[DD-RSH-CAM] rhombohedral TiBaO₃, Fᵢ: nearest-neighbour F–Ti distance, charge state +1 = 2.05 angstrom, nearest-neighbour F–Ti distance, charge state -1 = 2.10 angstrom
[DD-RSH-CAM] TiZrPb₂O₆ (#160), Fᵢ: nearest-neighbour F–Ti distance, charge state -1 = 2.15 angstrom
[HSE06] tetragonal perovskite TiPbO₃, Fᵢ (remark: the guest may have taken a host atom's site): nearest-neighbour F–Ti distance, charge state +1 = 1.87 angstrom